First-principles data

HfSi contact to BeTe(001) by r²SCAN with HSE06 band edges (remark: this method failed a lab check: a barrier's change between two contacts on one III–V crystal; this method failed a lab check: a barrier's change between two nitrides or other such compounds on Si or Ge) → electron barrier 1.82 eV, hole barrier 0.59 eV
WN(0001)/Lu₂WO₆(001) interface by r²SCAN+rVV10 → shortest distance across 1.83 Å, interface dipole 1.27 eV
ScRh₃ contact to Ge(111) by r²SCAN with HSE06 band edges (remark: this method failed its lab check) → electron barrier 0.59 eV, hole barrier 0.06 eV
selenium replacing germanium at the interface between NiGe(212) and Ge(001), 1.55×10¹⁴ atoms/cm² by HSE06 (remark: the contact is strongly strained; an idealized interface; the same calculation in r2SCAN failed its lab check) → energy relative to the main interface site (in place of Ge, in the interior of Ge) 1.77 eV, energy relative to the main interface site (in place of Ge, in the third atomic layer of Ge) 0.60 eV, energy relative to the main interface site (in place of Ge, in the first atomic layer of Ge) 0.00 eV, energy relative to the main interface site (in place of Ge, in the interior of NiGe) 0.69 eV
Zn(0001)/YVO₄(100) interface by r²SCAN+rVV10 (remark: this method failed a lab check: work of separation) → work of separation 0.50 J/m²
TiNi contact to diamond(001) by r²SCAN → interface energy 2.53 J/m²
P213 CoSi(110) on R3c BiAlO3(11-20) by r²SCAN+rVV10 → shortest distance across 1.66 Å
Mg₃La contact to GaN(0001̄) by r²SCAN with HSE06 band edges (remark: this method failed its lab check) → electron barrier -0.63 eV, hole barrier 3.78 eV
Pt3Bi on amorphous Al2O3 by r²SCAN with HSE06 band edges (remark: a learned potential made the glass; doubtful) → hole barrier 3.882 eV
SrCuAs(101̄0)/FeSi(100) interface by r²SCAN+rVV10 → work of separation 1.64 J/m², shortest distance across 2.27 Å, interface dipole -0.98 eV
crystalline Mo₃WN₄/a-ZrO₂ stack by r²SCAN (remark: a learned potential made the glass) → work function of the parted electrode 4.869 eV, unrelaxed work of separation 2.929 J/m²
MgGeN₂(100)/LiZnN(100) interface by r²SCAN+rVV10 with HSE06 band edges → valence offset (film less substrate) -1.56 eV, conduction offset (film less substrate) 0.70 eV
Li₂O(110)–Ni(111) interface by r²SCAN+rVV10 (remark: this method failed a lab check: a work of adhesion's change between two substrates) → work of separation 1.27 J/m², work of adhesion (at most twice the metal's surface energy) 1.27 J/m², contact angle 119 degrees
Bi₃Fe/a-SiO₂ stack by r²SCAN with HSE06 band edges (remark: a learned potential made the glass; doubtful) → hole barrier 5.208 eV
YGa on β-Ga2O3(010) by r²SCAN with HSE06 band edges (remark: this method failed its lab check) → electron barrier 0.07 eV, hole barrier 4.12 eV
MgIn contact to diamond(111) by r²SCAN with HSE06 band edges (remark: this method failed its lab check) → electron barrier 4.39 eV, hole barrier 0.91 eV
Pbam Ru5Si3(110) on Fd-3m Ge(110) by r²SCAN+rVV10 → shortest distance across 2.44 Å, interface dipole 0.22 eV
Ti₃V/a-HfO₂ stack by r²SCAN (remark: a learned potential made the glass) → work function of the parted electrode 3.641 eV, unrelaxed work of separation 4.257 J/m²
CuAlTe₂(110)/AlSb(110) interface by r²SCAN+rVV10 → valence offset (film less substrate) -0.02 eV
P42/mnm RuIn3(101) on Pmc21 ScAlN2(110) [wurtzite (10-10)] by r²SCAN+rVV10 with HSE06 band edges → valence offset (film less substrate) 2.08 eV, conduction offset (film less substrate) -1.57 eV
CuAlTe₂(110)/tetragonal GeO₂(100) interface by r²SCAN+rVV10 → work of separation 0.71 J/m², shortest distance across 1.81 Å, interface dipole -0.90 eV
BiOBr monolayer supported on HfN(100) by r²SCAN+rVV10 → unrelaxed work of separation 1.002 J/m², spacing 2.874 Å, work function of the contact 2.303 eV, change of vacuum level on adding the sheet 1.699 eV
crystalline Ta₃ZrC₄/a-ZrO₂ stack, with 4.5 interfacial O atoms per nm² by r²SCAN with HSE06 band edges (remark: a learned potential made the glass; doubtful) → hole barrier 4.118 eV
AlInAs₂(112) [zincblende (110)]/LiZnN(110) interface by r²SCAN+rVV10 with HSE06 band edges → valence offset (film less substrate) 0.37 eV, conduction offset (film less substrate) -0.13 eV
crystalline Pt/a-HfO₂ stack, with 4.5 interfacial O atoms per nm² by r²SCAN with HSE06 band edges (remark: a learned potential made the glass; doubtful) → hole barrier 1.777 eV
R-3c LaAlO3(10-14) on R3c BiAlO3(11-20) by r²SCAN+rVV10 → shortest distance across 1.87 Å
crystalline Mo₃Ni/a-Al₂O₃ stack, with 7 interfacial O atoms per nm² by r²SCAN with HSE06 band edges (remark: a learned potential made the glass; doubtful) → hole barrier 3.314 eV
ZrSi contact to InGaAs₂(110) by r²SCAN with HSE06 band edges (remark: this method failed a lab check: a barrier's change between two contacts on one III–V crystal; this method failed a lab check: a barrier's change between two nitrides or other such compounds on Si or Ge) → electron barrier -0.15 eV, hole barrier 0.67 eV
crystalline IrRe on amorphous HfO2 by r²SCAN (remark: a learned potential made the glass) → work function of the parted electrode 5.264 eV, unrelaxed work of separation 1.848 J/m²
AgInSe₂(103)/AgGaTe₂(103) interface, coincidence cell 3 by r²SCAN+rVV10 with dielectric-dependent hybrid r²SCAN band edges (remark: not checked against measurements) → valence offset (film less substrate) -0.54 eV, conduction offset (film less substrate) -0.65 eV
AlInAs₂(100) [zincblende (110)]/InAs(110) interface by r²SCAN+rVV10 with dielectric-dependent hybrid r²SCAN band edges (remark: not checked against measurements) → valence offset (film less substrate) -0.30 eV, conduction offset (film less substrate) 1.00 eV
Ni₃Sn₄(201̄)/YCuS₂(001) interface by r²SCAN+rVV10 (remark: this method failed a lab check: work of separation) → work of separation 0.72 J/m²